Compound	Symmetry	Case	Method	Remark	Result
SrO₂	Pnma	conduction electrons	r2SCAN with spin–orbit coupling	-	Seebeck coefficient at 300 K and a carrier concentration of 1e+18 cm⁻³ -567 uV/K; Seebeck coefficient at 300 K and a carrier concentration of 1e+19 cm⁻³ -370 uV/K; Seebeck coefficient at 300 K and a carrier concentration of 1e+20 cm⁻³ -185 uV/K; Seebeck coefficient at 300 K and a carrier concentration of 1e+21 cm⁻³ -59 uV/K
Rh₂S₃	R3̄c	-	HSE06	-	ε_∞ 15.4; n 3.92; n_max − n_min 0.125; reflectance in the transparent region below the gap 0.353; α_e 16.1 Å³ per formula unit
BiSeO₃Cl	Pnma	T/K = 300	r²SCAN	-	third-order force as a percentage of the second-order force for classical thermal displacements 15; four-phonon percentage of the total scattering rate of heat-carrying phonons 16; wave-like tunneling share of κ_L in percent 31
PtSeO₃	P2₁/m	conduction electrons	r2SCAN with spin–orbit coupling	-	Seebeck coefficient at 900 K and a carrier concentration of 1e+18 cm⁻³ -795 uV/K; Seebeck coefficient at 900 K and a carrier concentration of 1e+19 cm⁻³ -597 uV/K; Seebeck coefficient at 900 K and a carrier concentration of 1e+20 cm⁻³ -399 uV/K; Seebeck coefficient at 900 K and a carrier concentration of 1e+21 cm⁻³ -209 uV/K
ScLaGe	I4/mmm	-	r²SCAN	-	per-axis rms displacement of La atoms from equilibrium at 0 K 0.037 Å; per-axis rms displacement of Sc atoms from equilibrium at 0 K 0.051 Å; per-axis rms displacement of Ge atoms from equilibrium at 0 K 0.043 Å
Bi2MgF12	P-1	at 300 K	r2SCAN+rVV10	-	κ_lat 1.6 W m⁻¹ K⁻¹; isotope-pure lattice thermal conductivity (LTC) 1.6 W m⁻¹ K⁻¹; κ_ph with boundary scattering for 100 nm grains 1.3 W m⁻¹ K⁻¹; phononic thermal diffusivity 0.61 mm²/s; heat capacity at constant volume (C_v) 2.61 MJ/(m³ K); heat-capacity-weighted relative anharmonic linewidth (% of phonon frequency) 3.7
Mg2CdTe3	Cc	-	r2SCAN and r2SCAN+rVV10	signs depend on the cell's orientation	linear electro-optic coefficient r51 -1.69 pm/V; linear electro-optic coefficient r13 -1.59 pm/V; linear electro-optic coefficient r31 -0.09 pm/V; linear electro-optic coefficient r53 0.04 pm/V
Al₂SiO	I4̄2d	holes in the valence band	HSE06 with spin–orbit coupling	-	Seebeck coefficient at 300 K and a carrier concentration of 1e+18 cm⁻³ 22 uV/K; Seebeck coefficient at 300 K and a carrier concentration of 1e+19 cm⁻³ 27 uV/K; Seebeck coefficient at 300 K and a carrier concentration of 1e+20 cm⁻³ 52 uV/K; Seebeck coefficient at 300 K and a carrier concentration of 1e+21 cm⁻³ 31 uV/K
CuYBaS₃	Cmcm	-	r²SCAN	-	ν of the strongest IR band 197 1/cm; integrated IR intensity (strongest peak) 805 km/mol; total IR intensity 2227 km/mol; frequency of the highest polar LO mode 333 1/cm
MnZnO₂	Pna2₁	-	r2SCAN+U and HSE06	-	elastic modulus c44 30.0 GPa; elastic modulus c55 29.8 GPa; elastic modulus c66 31.7 GPa
Ni₃Ta₂S₈	Pbam	T/K = 300	r²SCAN	-	third-order force as a percentage of the second-order force for classical thermal displacements 15; four-phonon percentage of the total scattering rate of heat-carrying phonons 3; wave-like tunneling share of κ_L in percent 1
ScCsGeS₃	P2₁/m	T/K = 600	r2SCAN+rVV10	-	κ-weighted median phonon group velocity for transport along the most conductive direction 1.6 km s⁻¹; median phonon lifetime (heat-carrying modes, κ_max direction) 2.0 ps
MnTaP	Pnma	-	r²SCAN	-	magnetic moment 0.00 Bohr magnetons per atom
2H-AlCuO₂	P6₃/mmc	-	r²SCAN	-	orientation-averaged linear CTE (1000 K) 8.9 ppm/K; orientation-averaged linear CTE (1300 K) 9.1 ppm/K
Pt₂MgAgO₆	Cmmm	-	r2SCAN and HSE06	-	ε_∞ 7.06; ε_0 − ε_∞ 4.39; n 2.66; n_max − n_min 0.147; reflectance in the transparent region below the gap 0.205; α_e 18.4 Å³ per formula unit
BaSrGa2Ge2	P63/mmc	-	r²SCAN	-	Drude plasma frequency 3.2 eV; root-mean-square Fermi velocity 0.52 ×10⁶ m/s; D(E_F) including both spins 0.38 per eV per atom; λ_ep 1.11; λ_tr 1.15; energy below which phonons contribute 50% of the transport coupling constant λ_tr 6.4 meV